rev-vdW-DF2 run on rhombohedral ClSc (R3̄m) (remark: not checked against measurements; open d shells are described poorly without a U) finished: formation energy per atom = -1.57 eV/atom
r²SCAN+rVV10//PBE0-D3(BJ) run on gas-phase reaction HI → H + I (remark: not checked against measurements) finished: reaction enthalpy ΔrH at T = 298 K = 289.0 kJ mol⁻¹
r²SCAN on r²SCAN+rVV10 geometries run on amorphous SiO₂ with a surface OH density of 4.1 nm⁻², Cl atom (in AlCl; bonded to Al) of the adsorbed product of the step O-H* + O-AlMeCl* → (O)2AlCl* + CH4 (earlier: AlMe2Cl monomer binds at O-H and loses Me as CH4), 0.69 nm⁻² coverage (remark: one small patch, and a learned potential made the glass; the surface is metastable, as it has a lower form; the product may have lower forms) finished: Cl Bader charge (ground state) = -0.80 e, Bader charge on Cl in the core-hole state, including the charge of the hole = 0.05 e, increase in the adsorbate's Bader electron population with the core hole (an overestimate of the charge transfer) = 0.14
RPBE + defect scattering theory run on Al3Li (Pm-3m), interstitial Li (remark: not checked against measurements; a host atom left its site as it relaxed) finished: residual resistivity per atomic percent in the dilute limit = 2.20 μΩ cm per at.%
r²SCAN with HSE06 band edges run on zinc-blende AlP, B_Al center finished: only stable charge state q = 0.00 e
r²SCAN + T-matrix and Boltzmann transport run on sapphire (Al₂O₃), Sb_Al center, 1E20 defects/cm3 of charge -2, Sb relaxes away from the ideal site, no phonon scattering by carriers, single-mode RTA, 300 K (remark: this method missed its lab check on dopants that give free carriers; the defect's scattering is probably a little low; may not be converged in the phonon mesh; the change in the bonds probably reaches beyond the atoms calculated) finished: phonon frequency f_50 at 50% of the accumulated κph = 3.9 THz, phonon MFP Λ at κ_cum/κL = 50% = 37 nm
transition-state theory on r²SCAN+rVV10 run on bare TiN(100), reaction [C6H5N]H* + MoCp2H2 → [C6H5N]MoH(C5H5)2* + H2 (MoCp2H2 = bis(cyclopentadienyl)dihydridomolybdenum) at a full inhibitor layer of aniline (bound by aniline → C6H6N* + ½ H2; 4.5 per nm²), less one molecule per cell,, 1.78 nm² cell, gas at 10 Pa (remark: not checked against measurements; a higher saddle may lie on the way; a spectator ligand has slipped on or left its metal; an unconfirmed saddle; other bonds change too; with estimated vibrations) finished: log10 of the net rate per site in s⁻¹ at 150 °C, ignoring competing reactions = -38.5, log10 of the net rate per site in s⁻¹ at 250 °C, ignoring competing reactions = -31.3, log10 of the net rate per site in s⁻¹ at 350 °C, ignoring competing reactions = -26.4
r²SCAN on r²SCAN+rVV10 geometries run on hydroxylated MgO(111), with 13.1 bridging OH per nm², C atom (in C6H6N; bonded to H and 2 C; one of 5 alike) of the adsorbed product of the step OH* + aniline → NHPh* + H2O, coverage 1.09 per nm² (remark: the product may have lower forms) finished: C Bader charge (ground state) = -0.13 e, Bader charge on C in the core-hole state, including the charge of the hole = -1.25 e, increase in the adsorbate's Bader electron population with the core hole (an overestimate of the charge transfer) = 0.11, range (max − min) of C 1s shifts over like atoms in the initial-state approximation = 0.37 eV
a mean-field microkinetic model on RPBE//rev-vdW-DF2 (worse than guessing on published processes) run on thermal ALD of NbSi2 on Si-terminated NbSi2(10-12) from NbF5, then SiHCl3, then H2, doses: 10 Pa for 2 s then 100 Pa for 10 s then 100 Pa for 10 s, with 5 s purges (remark: this model missed its lab check; some by-products' volatility is assumed; saturation is unsure, as dense layers rebuild the surface; no growth of NbSi2; that may be false, as this functional puts deposition too far uphill) finished: net Nb loading per cycle at T = 100 °C = 0.00 atoms/nm², net Si loading per cycle at T = 100 °C = 0.00 atoms/nm², net Nb loading per cycle at T = 200 °C = 0.00 atoms/nm², net Si loading per cycle at T = 200 °C = 0.00 atoms/nm²
harmonic transition-state theory on RPBE//rev-vdW-DF2 run on H atom transfer from adsorbed CH₃CH₂CH₃ to the Al-terminated θ-CuAl₂(001) surface, leaving CH₃CH₂CH₂* (remark: the reactant is unbound in this method, so this means little) finished: log10 of the forward rate constant in s⁻¹ at 200 °C = -3.1, log10 of the forward rate constant in s⁻¹ at 300 °C = -0.5, log10 of the forward rate constant in s⁻¹ at 400 °C = 1.4
DFT-HSE06 run on monoclinic P21/c HfO₂ with 6.25% cation-site Sc doping and 1.56% of O sites vacant for charge compensation, relaxed lattice parameters and positions (zero stress), one Hf₃₀Sc₂O₆₃ SQS, no configurational averaging finished: mean static relative permittivity at constant strain = 16.8, lowest principal low-frequency permittivity at constant strain, electronic plus ionic = 14.4, ε2^S (static, ε1^S ≤ ε2^S ≤ ε3^S, principal values) = 17.3, maximum principal value of the clamped static dielectric tensor (constant strain) = 18.7
optB88-vdW//r²SCAN+rVV10 run on clean Cu(111), tricarbonyl(2,3-dimethylbutadiene)ruthenium adsorbed on a full inhibitor layer of 3-hexyne (bound by hexyne → C6H9* + ½ H2; 2.7 per nm²), supercell area of 1.48 nm² (remark: not checked against measurements) finished: molecular ΔE_ads (negative for binding) = -0.77 eV
DFT-PBEsol run on aluminum–yttrium co-doped tetragonal Hf₀.₅Zr₀.₅O₂ (P42/nmc), on 6.25% and 6.25% of cation sites respectively, with 3.12% of O sites vacant as compensation, relaxed lattice parameters and positions (zero stress), one Hf₁₄Zr₁₄Al₂Y₂O₆₂ SQS, no configurational averaging (remark: the same calculation in r2SCAN+rVV10 missed its lab check; the tetragonal cell is distorted, and is tetragonal only on average) finished: mean static relative permittivity at constant strain = 28.4, lowest principal low-frequency permittivity at constant strain, electronic plus ionic = 25.2, ε2^S (static, ε1^S ≤ ε2^S ≤ ε3^S, principal values) = 28.0, maximum principal value of the clamped static dielectric tensor (constant strain) = 32.0
HSE06 on r²SCAN geometries run on reduced-density amorphous InGaZnO₄ (ρ = 5.53 g cm⁻³), O atom (bonded to 1 In, 1 Ga and 1 Zn; to 1 In, 1 Ga and 2 Zn without the defect; 2.85 Å from the defect) at an O vacancy holding one H (charge -1; as H on metal; the missing O was bonded to 1 In and 2 Zn; nearest metals Zn at 1.2 Å, In at 1.9 Å, Zn at 2.1 Å, Ga at 3.1 Å and Zn at 3.7 Å) (remark: such values missed their lab check; a learned potential made the glass; metals trap two of the electrons, and in HSE06 such forms are almost never as stable as charge +1; includes a lasting rearrangement of the glass) finished: ¹⁷O NMR quadrupolar coupling parameter C_Q = 4.04 MHz
DFT-PBEsol run on tetragonal Si₂W (I4/mmm), C11b phase, pure shear stress on the (010) plane in the [100] direction (remark: the same calculation in r2SCAN missed its lab check; in r2SCAN an instability sets in before the peak) finished: ideal shear strength (first maximum of the true stress) = 37.1 GPa
r²SCAN+rVV10//rev-vdW-DF2 run on the reaction CHC* → C2* + H* on Si-terminated C54-TiSi2(111) (remark: the same calculation in rev-vdW-DF2 missed its lab check; the surface itself rearranges) finished: energy barrier for the surface reaction from the adsorbed initial state = 1.29 eV
r²SCAN+rVV10//rev-vdW-DF2 run on the reaction RhCl(CO)2* → Rh(CO)2* + Cl* on Rh(111) precovered with 23.8 B per nm², 1.01 nm² cell (remark: the same calculation in rev-vdW-DF2 missed its lab check on clean surfaces' barriers; the surface itself rearranges; an adsorbed state may be short-lived; it may split as it lands; the layer has a lower arrangement that the search missed; the barrier may be too high, as the path starts above the reactants' lowest state; the saddle has no imaginary mode on a rigid slab; the layer rearranges into a lower form than its reference; the slab's lower magnetic state isn't used) finished: energy barrier for the surface reaction from the adsorbed initial state = 0.44 eV
harmonic transition-state theory on r²SCAN+rVV10//rev-vdW-DF2 run on the reaction HBr* → Br* + H* on Mo(321) (remark: the same calculation in rev-vdW-DF2 missed its lab check on barriers; the saddle is mainly another motion than the bond's breaking) finished: log10 of the forward rate constant in s⁻¹ at 200 °C = 12.5, log10 of the forward rate constant in s⁻¹ at 300 °C = 12.7, log10 of the forward rate constant in s⁻¹ at 400 °C = 12.8, 300 °C reverse rate constant per site at unit coverages, log10(k/s⁻¹) = -12.9, log10 of the reactive sticking coefficient at 300 °C = 0.0
HSE06 on r²SCAN+rVV10 geometries run on rock salt-type AlN:Sc (8.33% of cations), relaxed lattice parameters and positions (zero stress), one Al₄₄Sc₄N₄₈ SQS, no configurational averaging (remark: this method missed its lab check) finished: theoretical bandgap (counting any defect levels) = 4.03 eV
r²SCAN+rVV10//rev-vdW-DF2 run on the reaction TaI5* + AlH3* → AlH3I* + TaI4* on Al-terminated Al3Ta(110) (remark: this method puts whole depositions too far uphill) finished: energy of reaction with all species adsorbed separately = -1.13 eV
DFT-r2SCAN run on monoclinic ZrO2 (P21/c), In on Zr's site, net spin 1 μB at charge 0 and 0 μB at charge -1 (remark: the same atoms are lower as another defect; depends on the cell's size; the host itself traps this carrier about as well; this method missed its lab check) finished: charge-state transition level (0/-) referenced to the VBM = 0.08 eV, charge-state transition level (0/-) under the CBM = 4.08 eV
ωB97M-V/SMD//B3LYP-D4 run on Si(NHSiH₃)(OSiH₃)(OH)-OSiH₃ + OH⁻ reaction in water (Si–O cleavage, silicon oxynitride cluster model), 1 M etchant, 3 more waters treated explicitly, associative channel (remark: this method missed its lab check) finished: electronic energy change on forming the reactant complex from the isolated reactants = -84.3 kJ mol⁻¹, ΔE_elec of TS1 (Si–O formation, H transfer) vs. separated reactants = -43.6 kJ mol⁻¹, ΔE_elec of the intermediate (adduct) vs. separated reactants = -95.4 kJ mol⁻¹, Eel(TS2, Si–O cleavage) − Eel(separated reactants) = -59.5 kJ mol⁻¹, relative electronic energy of the product complex (separated reactants set to zero) = -89.8 kJ mol⁻¹
RPBE//rev-vdW-DF2 run on Co(0001) with adsorbed cyclo-C(CH₂CH₃)CH₂CH₂CH₂CH (remark: the same calculation in rev-vdW-DF2 missed its lab check) finished: energy of adsorption (negative = exothermic) = 0.73 eV, formation energy relative to CH₄(g) and H₂(g) = 7.52 eV
DD-r²SCAN run on zircon-type HfO₄Si, Ti_Hf center, most stable geometry for each charge state (remark: the supercell may bias an open shell's anisotropy; not checked against measurements) finished: minimum principal component of the elastic dipole tensor, charge state -1, Fermi level at the valence band maximum (positive for expansion) = -1.1 eV, middle eigenvalue of the elastic dipole tensor, charge state -1, EF at the valence band maximum (positive for lattice expansion) = -1.1 eV, largest principal value of the elastic dipole tensor in charge state -1 with the Fermi level at the VBM (positive for lattice expansion) = -0.9 eV